DFT results

Q: What does LDA (VWN) give for ZrRhPdCu intermetallic [Pmmm, no. 47] (with the lattice vectors of ZrRhPdAu)?
A: The density of states N(E) averaged over approximately E_F ± 0.2 eV is 0.287 states/eV per atom and the mean carrier speed at the Fermi energy is 3.126 10⁵ m/s.

Q: What does MS0 give for InSnCu₄ intermetallic [F4̄3m, no. 216]?
A: The density of states N(E) averaged over approximately E_F ± 0.2 eV is 0.235 states/eV per atom.

Task: estimate the SG4 result for LuScZnIn intermetallic [I4/mmm, no. 139] (under biaxial strain of +1.5% in the (110) plane).
Answer: density of states N(E) averaged over approximately E_F ± 0.2 eV 0.722 states/eV per atom, ΔE vs. the undeformed cell 2.300 meV atom⁻¹ and mean biaxial stress (tension positive) 1.255 GPa

Q: What does AM05 give for B₅P₃BiSb [R3m, no. 160]?
A: The density of states N(E) averaged over approximately E_F ± 0.2 eV is 0.079 states/eV per atom.

Q: What does PBEsol give for NbMo [Fd-3m] (on the lattice of VMo)?
A: The density of states N(E) averaged over approximately E_F ± 0.2 eV is 0.561 states/eV per atom, the mean carrier speed at the Fermi energy is 9.028 10⁵ m/s, the polarization-averaged intraband plasma energy is 9.883 eV and the mean ρ_0 × λ over crystal directions is 5.167 10⁻¹⁶ Ω m².

Q: What does mBEEF give for WC-type MoP (shear strain of +0.75% between the [112̄0] and [11̄00] directions)?
A: The density of states N(E) averaged over approximately E_F ± 0.2 eV is 0.378 states/eV per atom, the mean carrier speed at the Fermi energy is 6.296 10⁵ m/s, the polarization-averaged intraband plasma energy is 5.443 eV and the mean ρ_0 × λ over crystal directions is 11.55 10⁻¹⁶ Ω m².

Task: estimate the LAK result for Mo₂PtAg intermetallic [Pmm2, no. 25].
Answer: density of states N(E) averaged over approximately E_F ± 0.2 eV 0.505 states/eV per atom and mean carrier speed at the Fermi energy 4.517 10⁵ m/s

Task: estimate the PBEsol+D3(BJ) result for infinite-layer CaCuO₂.
Answer: density of states N(E) averaged over approximately E_F ± 0.2 eV 0.177 states/eV per atom and mean carrier speed at the Fermi energy 6.677 10⁵ m/s